First-principles data

monoclinic ordered In<sub>0.75</sub>Al<sub>0.25</sub>P<sub>0.5</sub>Sb<sub>0.5</sub> [Pm, monoclinic], Se<sub>P</sub> defect (next to 1 Al and 3 In), 1 out of 8 by HSE06 → substitution energy E<sub>sub</sub> 0.44 eV
trigonal ordered In<sub>0.5</sub>Ga<sub>0.5</sub>P<sub>0.5</sub>Sb<sub>0.5</sub> [P3m1, trigonal], As<sub>Sb</sub> defect, 1 out of 9 by HSE06 → substitution energy E<sub>sub</sub> -0.38 eV
tetragonal ZrAuGe<sub>2</sub> [P4/mmm, tetragonal], Li<sub>Au</sub> defect, 1 out of 8 by PBEsol → substitution energy E<sub>sub</sub> -0.09 eV
CaCuPtGe2 [I-4m2], Sr substituting for Ca, 1 in 5 by HSE06 (remark: doubtful: it includes the strain energy of another functional's geometry) → substitution energy E<sub>sub</sub> 0.06 eV
monoclinic Nb<sub>5</sub>V [C2/m, monoclinic], Ta<sub>Nb</sub> defect (site 3 of 3), 1 out of 20 by PET-OMAD-S (machine-learned potential) → substitution energy E<sub>sub</sub> 0.00 eV
orthorhombic antimony(III) telluride [Fdd2, orthorhombic], Sn<sub>Sb</sub> defect, 1 out of 12 by LDA (remark: doubtful: it includes the strain energy of another functional's geometry) → substitution energy E<sub>sub</sub> -0.05 eV
triclinic Ga<sub>4</sub>Al<sub>2</sub>AsSb<sub>5</sub> [P1, triclinic], In<sub>Ga</sub> defect (next to 4 Sb), 1 out of 12 by r2SCAN+SOC (remark: doubtful: it includes the strain energy of another functional's geometry) → substitution energy E<sub>sub</sub> 0.13 eV
trigonal HfNb<sub>3</sub>V<sub>2</sub>N<sub>6</sub> [P3m1, trigonal], Ti<sub>Hf</sub> defect, 1 out of 4 by PET-OMAD-S (machine-learned potential) → substitution energy E<sub>sub</sub> -0.40 eV
Hf6InN [R-3], As substituting for N, 1 in 4 by SOGGA11 → substitution energy E<sub>sub</sub> 2.96 eV
monoclinic ordered Ga<sub>0.5</sub>Al<sub>0.5</sub>As<sub>0.5</sub>Sb<sub>0.5</sub> [Cm, monoclinic], Mg<sub>Ga</sub> defect (site 1 of 3), 1 out of 9 by HSE06 (remark: doubtful: it includes the strain energy of another functional's geometry) → substitution energy E<sub>sub</sub> 0.27 eV
tetragonal PtAu<sub>2</sub>Zn [P4/mmm, tetragonal], In<sub>Au</sub> defect, 1 out of 16 by PET-OMat-S (machine-learned potential) → substitution energy E<sub>sub</sub> -0.20 eV
BeLa3AlS7 [P63], P substituting for S (site 1 of 3), 1 in 28 by r2SCAN → substitution energy E<sub>sub</sub> 3.50 eV
orthorhombic calcium titanium oxide [Pnma, orthorhombic], Bi<sub>Ti</sub> defect, 1 out of 8 by r2SCAN+D3(BJ) → substitution energy E<sub>sub</sub> 8.67 eV
SnGe2 [Pmm2], In substituting for Sn (site 2 of 4), 1 in 8 by PBEsol → substitution energy E<sub>sub</sub> 0.15 eV
monoclinic SrCa<sub>2</sub>Pt<sub>9</sub> [C2/m, monoclinic], Mg<sub>Ca</sub> defect, 1 out of 6 by PET-MAD-S 1.6 (machine-learned potential) → substitution energy E<sub>sub</sub> 1.26 eV
NaLiH2S2 [C2], I substituting for S, 1 in 8 by r2SCAN (remark: doubtful) → substitution energy E<sub>sub</sub> 2.21 eV
trigonal palladium silicide [P31m, trigonal], Ni<sub>Pd</sub> defect (4-fold site), 1 out of 18 by r2SCAN+rVV10 → substitution energy E<sub>sub</sub> 0.31 eV
monoclinic CaAg<sub>6</sub>Al<sub>6</sub> [C2/m, monoclinic], Cd<sub>Ag</sub> defect (site 3 of 3), 1 out of 12 by HSE06 → substitution energy E<sub>sub</sub> 0.50 eV
tetragonal ordered Ta<sub>0.75</sub>Nb<sub>0.25</sub>Mo [P4/mmm, tetragonal], Hf<sub>Nb</sub> defect, 1 out of 4 by PBEsol → substitution energy E<sub>sub</sub> 0.29 eV
C15 ZrCr<sub>2</sub>, Y<sub>Zr</sub> defect, 1 out of 8 by PET-OMAD-S (machine-learned potential) → substitution energy E<sub>sub</sub> 1.28 eV
copper aluminate spinel, Be<sub>Cu</sub> defect, 1 out of 4 by MACE-MPA-0 (machine-learned potential) → substitution energy E<sub>sub</sub> -4.24 eV
tetragonal Fe<sub>4</sub>Pd<sub>5</sub> [I4/mmm, tetragonal], Mn<sub>Fe</sub> defect, 1 out of 12 by MACE-MPA-0 (machine-learned potential) (remark: doubtful: the result may have an error that comes from the set-up or the analysis) → substitution energy E<sub>sub</sub> -0.07 eV
tetragonal ordered GaAs<sub>0.8</sub>Sb<sub>0.2</sub> [I-4, tetragonal], Pb<sub>Ga</sub> defect (next to 4 As), 1 out of 20 by HSE06 (remark: doubtful) → substitution energy E<sub>sub</sub> 2.03 eV
Fe5B2Si [Fmmm], Al substituting for Si, 1 in 4 by HSE06 (remark: doubtful: it includes the strain energy of another functional's geometry) → substitution energy E<sub>sub</sub> 0.78 eV